{"formula": "CsRh3Se5", "sg": "C2/m", "xc": "r2SCAN+rVV10", "formation energy [eV atom⁻¹]": -0.68}
{"formula": "PaPtGe", "sg": "Imm2", "xc": "r2SCAN", "net spin moment [μB/atom]": 0.00}